Compound	System	Method	Remark	Maximum spin magnetic moment on a single atom [Bohr magnetons]
Ti3Co2Cu	(110) film, about 8 Å thick, with Rh for the outermost Co	DFT (PBEsol)	doubtful	0.244